Formula, Space group, Case, Theory, Calculated smallest direct gap [eV]
Al3In4Sb4As3, Imm2, at the lattice parameters of Ga4Al3Sb4As3, HSE06, 1.278